We ran r²SCAN+rVV10 on a C atom (in C6H15HfO3; bonded to 3 H and C; one of 3 alike) of the adsorbed product of the step O-H* + Hf(OEt)4 → O-Hf(OEt)3* + EtOH on low-cristobalite SiO2 (101) facet terminated by single silanols at 4.9/nm² (coverage 0.61 per nm²) (remark: the product may have lower forms) and found that its bonded C–H distance is 1.09 Å, its carbon–carbon bond length is 1.52 Å and its vertical distance above the highest heavy atom of the adsorbate-free surface is 1.7 Å.